Simulation summary

| crystal | symmetry | case | theory | remark | result |
|---|---|---|---|---|---|
| F1 Mn1 Se1 | #156 | - | r2SCAN+rVV10 | - | density of states within about 0.4 eV of the Fermi level 0.301 states/eV per atom; spin polarisation near the Fermi level 97.95 %; largest spin moment on one atom 4.115 μB |
| Ag1 Co4 Se8 | #216 | - | PET-OMat-S (machine-learned potential) | - | longitudinal speed of sound in a polycrystal 3.467 km/s; transverse speed of sound in a polycrystal 1.551 km/s; elastic Debye temperature 191.4 K |
| CsAgS3 | C2/c | (110) surface, 10.3 Å film | PBEsol+D3 | doubtful: it includes the strain energy of another functional's geometry | surface energy 0.4 J/m² |
| Ag1 Al6 | #166 | lead at the silver position, 1 in 4 | hybrid DFT (HSE06) | - | density of states within about 0.4 eV of the Fermi level 0.317 states/eV per atom |